We ran r2SCAN+D3(BJ) on monoclinic CdBiSbF<sub>8</sub> (Cm, monoclinic) (in the MgBiSbF<sub>8</sub> lattice) and found that its mean distance to the nearest neighbour is 2.100 Å and its mean distance from the Cd site to its 6 nearest neighbours is 2.191 Å.
We ran HSE06 on tetragonal Y<sub>2</sub>ZnGeN<sub>4</sub> (I-4, tetragonal) (in the Sc<sub>2</sub>ZnGeN<sub>4</sub> lattice) and found that its mean distance to the nearest neighbour is 1.932 Å and its mean distance from the Y site to its 4 nearest neighbours is 2.168 Å.
When monoclinic ordered Ge<sub>0.25</sub>Sn<sub>0.75</sub>O<sub>2</sub> (C2/m, monoclinic) (in the HfSn<sub>3</sub>O<sub>8</sub> lattice) is calculated with r2SCAN, the mean distance to the nearest neighbour is 2.012 Å and the mean distance from the Ge site to its 6 nearest neighbours is 1.972 Å.
When LuYTl2Te3S (Pm) (on the lattice of LaYTl2Te3S) is calculated with r2SCAN, the mean distance to the nearest neighbour is 3.034 Å and the mean distance from the Lu site to its 6 nearest neighbours is 3.032 Å.
When tetragonal Ca<sub>2</sub>PtAuN (P4/mmm, tetragonal) (in the Ca<sub>2</sub>NiAuN lattice) is calculated with r2SCAN, the mean distance to the nearest neighbour is 2.330 Å and the mean distance from the Pt site to its 2 nearest neighbours is 1.790 Å.
We ran r2SCAN on trigonal NiRu<sub>3</sub>Cu<sub>8</sub> (P-3m1, trigonal) (in the Co<sub>3</sub>NiCu<sub>8</sub> lattice) and found that its mean distance to the nearest neighbour is 2.470 Å and its mean distance from the Ru site to its 12 nearest neighbours is 2.534 Å.
When monoclinic ordered Rb<sub>0.5</sub>Na<sub>0.5</sub>InBr<sub>2</sub> (P2/m, monoclinic) (in the KNaIn<sub>2</sub>Br<sub>4</sub> lattice) is calculated with r2SCAN, the mean distance to the nearest neighbour is 3.158 Å and the mean distance from the Rb site to its 6 nearest neighbours is 3.277 Å.
When rhombohedral AuYTe<sub>2</sub> (R3m, rhombohedral) (in the AgYTe<sub>2</sub> lattice) is calculated with r2SCAN+D3(BJ), the mean distance to the nearest neighbour is 2.859 Å and the mean distance from the Au site to its 3 nearest neighbours is 2.781 Å.
We ran r2SCAN on rhombohedral ordered Ga<sub>0.5</sub>Al<sub>0.5</sub>N (R3m, rhombohedral) (ε = +1% along [11-20], all other strain components zero) and found that its mean distance to the nearest neighbour is 1.905 Å, its shortest distance from N to its first shell of neighbours is 1.886 Å and its longest distance from N to its first shell of neighbours is 1.965 Å.
We ran r2SCAN on tetragonal SrLa<sub>2</sub>Zn<sub>3</sub> (P4/mmm, tetragonal) (in the CaLa<sub>2</sub>Zn<sub>3</sub> lattice) and found that its mean distance to the nearest neighbour is 3.202 Å and its mean distance from the Sr site to its 8 nearest neighbours is 3.323 Å.
We ran HSE06 on Pb2GeSe2Te (P3m1) (on the lattice of Pb2SnSe2Te) and found that its mean distance to the nearest neighbour is 2.954 Å and its mean distance from the Ge site to its 6 nearest neighbours is 3.023 Å.
When RbZnSb (P-6m2) (on the lattice of KZnSb) is calculated with HSE06, the mean distance to the nearest neighbour is 3.002 Å and the mean distance from the Rb site to its 12 nearest neighbours is 3.769 Å.
We ran r2SCAN on tetragonal ordered In<sub>0.4</sub>Al<sub>0.6</sub>P (I-4m2, tetragonal) (in the In<sub>2</sub>Al<sub>3</sub>As<sub>5</sub> lattice) and found that its mean distance to the nearest neighbour is 2.502 Å and its mean distance from the P site to its 4 nearest neighbours is 2.533 Å.
When trigonal Ge<sub>3</sub>S<sub>2</sub>Se<sub>3</sub>Te (P3m1, trigonal) (in the Hf<sub>3</sub>S<sub>2</sub>Se<sub>3</sub>Te lattice) is calculated with rVV10, the mean distance to the nearest neighbour is 2.675 Å and the mean distance from the Ge site to its 6 nearest neighbours is 2.715 Å.
We ran r2SCAN on rhombohedral Hf<sub>3</sub>Al<sub>2</sub>B<sub>4</sub> (R32, rhombohedral) (ε = +1.6% along [1-100], all other strain components zero) and found that its mean distance to the nearest neighbour is 2.111 Å, its shortest distance from B to its first shell of neighbours is 1.789 Å and its longest distance from B to its first shell of neighbours is 1.799 Å.
We ran r2SCAN on monoclinic BaPdS<sub>2</sub>O<sub>6</sub> (C2/c, monoclinic) (in the BaPdSe<sub>2</sub>O<sub>6</sub> lattice) and found that its mean distance to the nearest neighbour is 1.723 Å and its mean distance from the S site to its 3 nearest neighbours is 1.556 Å.